DFT results

SbAs3Te6 [P2_1/m] / r2SCAN+rVV10 / volume: 31.3 Å³ per atom